First-principles data

[r2SCAN+rVV10] MoSe4I (P-1): EFG tensor eigenvalue V_zz for Mo = 2.34 ×10²¹ V/m², asymmetry parameter of the electric field gradient at Mo = 0.95, size of the Mo NMR quadrupolar coupling C_Q = 1.25 MHz, highest Mo NQR frequency = 0.333 MHz, EFG tensor eigenvalue V_zz for I = 41.5 ×10²¹ V/m², asymmetry parameter of the electric field gradient at I = 0.42
[DFT-r2SCAN] Y12Al7As (I4/mcm): EFG tensor eigenvalue V_zz for As = 3.38 ×10²¹ V/m², asymmetry parameter of the electric field gradient at As = 0.00, size of the As NMR quadrupolar coupling C_Q = 25.4 MHz, highest As NQR frequency = 12.7 MHz
[DFT-r2SCAN] ordered TiSb0.5P0.5 (R3m): EFG tensor eigenvalue V_zz for Sb = -5.04 ×10²¹ V/m², asymmetry parameter of the electric field gradient at Sb = 0.00, size of the Sb NMR quadrupolar coupling C_Q = 66.2 MHz, highest Sb NQR frequency = 19.9 MHz, EFG tensor eigenvalue V_zz for P = 1.35 ×10²¹ V/m², asymmetry parameter of the electric field gradient at P = 0.00
[DFT-r2SCAN] CaPd5Au6 (Cmmm): EFG tensor eigenvalue V_zz for Ca = 0.37 ×10²¹ V/m², asymmetry parameter of the electric field gradient at Ca = 0.43, size of the Ca NMR quadrupolar coupling C_Q = 0.365 MHz, highest Ca NQR frequency = 0.077 MHz
[DFT-r2SCAN] Ta2WGa2 (P4/mbm): EFG tensor eigenvalue V_zz for Ta = -5.91 ×10²¹ V/m², asymmetry parameter of the electric field gradient at Ta = 0.15, size of the Ta NMR quadrupolar coupling C_Q = 453 MHz, highest Ta NQR frequency = 96.8 MHz, EFG tensor eigenvalue V_zz for W = 9.48 ×10²¹ V/m², asymmetry parameter of the electric field gradient at W = 0.00
[DFT-r2SCAN] AgVS2 (P-6m2): EFG tensor eigenvalue V_zz for S = 3.31 ×10²¹ V/m², asymmetry parameter of the electric field gradient at S = 0.13, size of the S NMR quadrupolar coupling C_Q = 5.56 MHz, highest S NQR frequency = 2.79 MHz
[DFT-r2SCAN] Ba2AgAu4Si3 (P-4m2): EFG tensor eigenvalue V_zz for Ba = -3.08 ×10²¹ V/m², asymmetry parameter of the electric field gradient at Ba = 0.10, size of the Ba NMR quadrupolar coupling C_Q = 17.6 MHz, highest Ba NQR frequency = 8.80 MHz, EFG tensor eigenvalue V_zz for Ag = 8.77 ×10²¹ V/m², asymmetry parameter of the electric field gradient at Ag = 0.00
[DFT-r2SCAN] La3Ga2AlO9 (P-3m1): EFG tensor eigenvalue V_zz for Ga = -0.095 ×10²¹ V/m², asymmetry parameter of the electric field gradient at Ga = 0.00, size of the Ga NMR quadrupolar coupling C_Q = 0.392 MHz, highest Ga NQR frequency = 0.196 MHz, EFG tensor eigenvalue V_zz for Al = 0.061 ×10²¹ V/m², asymmetry parameter of the electric field gradient at Al = 0.00
[r2SCAN+rVV10] Ba3ScAs3 (P2_1/c): EFG tensor eigenvalue V_zz for Sc = 2.44 ×10²¹ V/m², asymmetry parameter of the electric field gradient at Sc = 0.22, size of the Sc NMR quadrupolar coupling C_Q = 13.0 MHz, highest Sc NQR frequency = 2.77 MHz
[DFT-r2SCAN] NaTlCeF6 (P-31c): EFG tensor eigenvalue V_zz for Na = 0.30 ×10²¹ V/m², asymmetry parameter of the electric field gradient at Na = 0.00, size of the Na NMR quadrupolar coupling C_Q = 0.762 MHz, highest Na NQR frequency = 0.381 MHz, EFG tensor eigenvalue V_zz for Tl = -0.54 ×10²¹ V/m², asymmetry parameter of the electric field gradient at Tl = 0.00
[DFT-r2SCAN] La3Ru3Ga (Cmcm): EFG tensor eigenvalue V_zz for Ga = 12.4 ×10²¹ V/m², asymmetry parameter of the electric field gradient at Ga = 0.44, size of the Ga NMR quadrupolar coupling C_Q = 51.4 MHz, highest Ga NQR frequency = 26.5 MHz
[r2SCAN+U] CsMnP6O18 (P-1): EFG tensor eigenvalue V_zz for Cs = -8.39 ×10²¹ V/m², asymmetry parameter of the electric field gradient at Cs = 0.83, size of the Cs NMR quadrupolar coupling C_Q = 0.696 MHz, highest Cs NQR frequency = 0.138 MHz, EFG tensor eigenvalue V_zz for Mn = -2.93 ×10²¹ V/m², asymmetry parameter of the electric field gradient at Mn = 0.38
[DFT-r2SCAN] high-pressure spodumene (LiAlSi2O6): EFG tensor eigenvalue V_zz for Li = 0.086 ×10²¹ V/m², asymmetry parameter of the electric field gradient at Li = 0.59, size of the Li NMR quadrupolar coupling C_Q = 0.083 MHz, highest Li NQR frequency = 0.044 MHz, EFG tensor eigenvalue V_zz for Al = -0.50 ×10²¹ V/m², asymmetry parameter of the electric field gradient at Al = 0.68
[DFT-r2SCAN] FeNi3 (P-6m2): EFG tensor eigenvalue V_zz for Fe = 2.53 ×10²¹ V/m², asymmetry parameter of the electric field gradient at Fe = 0.00
[DFT-r2SCAN] Ni6Cu3Zn (Cm): EFG tensor eigenvalue V_zz for Zn = 2.43 ×10²¹ V/m², asymmetry parameter of the electric field gradient at Zn = 0.41, size of the Zn NMR quadrupolar coupling C_Q = 7.17 MHz, highest Zn NQR frequency = 2.09 MHz
[DFT-r2SCAN] Ti3VC2As2 (P3m1): EFG tensor eigenvalue V_zz for V = -0.97 ×10²¹ V/m², asymmetry parameter of the electric field gradient at V = 0.00, size of the V NMR quadrupolar coupling C_Q = 1.22 MHz, highest V NQR frequency = 0.261 MHz
[DFT-r2SCAN] Y2RuIrGa4 (Amm2): EFG tensor eigenvalue V_zz for Ru = -2.72 ×10²¹ V/m², asymmetry parameter of the electric field gradient at Ru = 0.67, size of the Ru NMR quadrupolar coupling C_Q = 30.2 MHz, highest Ru NQR frequency = 8.44 MHz
[DFT-r2SCAN] ScPdIn2 (I4/mmm): EFG tensor eigenvalue V_zz for Sc = 0.06 ×10²¹ V/m², asymmetry parameter of the electric field gradient at Sc = 0.00, size of the Sc NMR quadrupolar coupling C_Q = 0.299 MHz, highest Sc NQR frequency = 0.064 MHz, EFG tensor eigenvalue V_zz for Pd = 1.98 ×10²¹ V/m², asymmetry parameter of the electric field gradient at Pd = 0.00
[DFT-r2SCAN] Rh2TiIn (I4/mmm): EFG tensor eigenvalue V_zz for In = -0.89 ×10²¹ V/m², asymmetry parameter of the electric field gradient at In = 0.00, size of the In NMR quadrupolar coupling C_Q = 16.6 MHz, highest In NQR frequency = 2.76 MHz
[r2SCAN+rVV10] Ba4CuInS6 (P2_1/c): EFG tensor eigenvalue V_zz for Cu = 10.6 ×10²¹ V/m², asymmetry parameter of the electric field gradient at Cu = 0.33, size of the Cu NMR quadrupolar coupling C_Q = 56.6 MHz, highest Cu NQR frequency = 28.8 MHz, EFG tensor eigenvalue V_zz for In = -2.69 ×10²¹ V/m², asymmetry parameter of the electric field gradient at In = 0.37
[DFT-r2SCAN] SrB2S4 (R-3): EFG tensor eigenvalue V_zz for B = 2.51 ×10²¹ V/m², asymmetry parameter of the electric field gradient at B = 0.25, size of the B NMR quadrupolar coupling C_Q = 2.46 MHz, highest B NQR frequency = 1.24 MHz
[DFT-r2SCAN] MnPtAuZn (I-4m2): EFG tensor eigenvalue V_zz for Mn = 0.21 ×10²¹ V/m², asymmetry parameter of the electric field gradient at Mn = 0.00, size of the Mn NMR quadrupolar coupling C_Q = 1.69 MHz, highest Mn NQR frequency = 0.508 MHz, EFG tensor eigenvalue V_zz for Zn = 0.23 ×10²¹ V/m², asymmetry parameter of the electric field gradient at Zn = 0.00
[DFT-r2SCAN] SrLaAu2Ge2 (Imm2): EFG tensor eigenvalue V_zz for Sr = -1.96 ×10²¹ V/m², asymmetry parameter of the electric field gradient at Sr = 0.38, size of the Sr NMR quadrupolar coupling C_Q = 14.4 MHz, highest Sr NQR frequency = 2.38 MHz, EFG tensor eigenvalue V_zz for La = -4.46 ×10²¹ V/m², asymmetry parameter of the electric field gradient at La = 0.12
[DFT-r2SCAN] Ba2Pb (Pnma): EFG tensor eigenvalue V_zz for Pb = 3.07 ×10²¹ V/m², asymmetry parameter of the electric field gradient at Pb = 0.86
[DFT-r2SCAN] Ca2LaGeN (P4/mmm): EFG tensor eigenvalue V_zz for Ca = -8.53 ×10²¹ V/m², asymmetry parameter of the electric field gradient at Ca = 0.01, size of the Ca NMR quadrupolar coupling C_Q = 8.41 MHz, highest Ca NQR frequency = 1.80 MHz, EFG tensor eigenvalue V_zz for La = -28.1 ×10²¹ V/m², asymmetry parameter of the electric field gradient at La = 0.00
[DFT-r2SCAN] Y3CuGa2Al3 (P-62m): EFG tensor eigenvalue V_zz for Ga = -8.15 ×10²¹ V/m², asymmetry parameter of the electric field gradient at Ga = 0.00, size of the Ga NMR quadrupolar coupling C_Q = 33.7 MHz, highest Ga NQR frequency = 16.9 MHz, EFG tensor eigenvalue V_zz for Al = 0.80 ×10²¹ V/m², asymmetry parameter of the electric field gradient at Al = 0.64
[r2SCAN+U+rVV10] MnPuI6 (P-31m): EFG tensor eigenvalue V_zz for Mn = -0.57 ×10²¹ V/m², asymmetry parameter of the electric field gradient at Mn = 0.00, size of the Mn NMR quadrupolar coupling C_Q = 4.55 MHz, highest Mn NQR frequency = 1.37 MHz, EFG tensor eigenvalue V_zz for I = -23.9 ×10²¹ V/m², asymmetry parameter of the electric field gradient at I = 0.98
[r2SCAN+rVV10] CaPb2SnBr8 (P2/m): EFG tensor eigenvalue V_zz for Sn = -1.87 ×10²¹ V/m², asymmetry parameter of the electric field gradient at Sn = 0.95
[r2SCAN+rVV10] Au2RuF8 (P-1): EFG tensor eigenvalue V_zz for Ru = 11.2 ×10²¹ V/m², asymmetry parameter of the electric field gradient at Ru = 0.82, size of the Ru NMR quadrupolar coupling C_Q = 125 MHz, highest Ru NQR frequency = 34.0 MHz
[r2SCAN+rVV10] ordered SrTe0.75S0.25 (P2/c): EFG tensor eigenvalue V_zz for S = -0.60 ×10²¹ V/m², asymmetry parameter of the electric field gradient at S = 0.61, size of the S NMR quadrupolar coupling C_Q = 1.00 MHz, highest S NQR frequency = 0.533 MHz
[r2SCAN+rVV10] NaMgIn2Br5 (Cmc2_1): EFG tensor eigenvalue V_zz for Na = -1.06 ×10²¹ V/m², asymmetry parameter of the electric field gradient at Na = 0.29, size of the Na NMR quadrupolar coupling C_Q = 2.65 MHz, highest Na NQR frequency = 1.35 MHz, EFG tensor eigenvalue V_zz for Mg = 0.22 ×10²¹ V/m², asymmetry parameter of the electric field gradient at Mg = 0.93
[r2SCAN+rVV10] C14H9Cl2N3O3S (P-1): EFG tensor eigenvalue V_zz for S = -19.9 ×10²¹ V/m², asymmetry parameter of the electric field gradient at S = 0.99, size of the S NMR quadrupolar coupling C_Q = 33.5 MHz, highest S NQR frequency = 19.3 MHz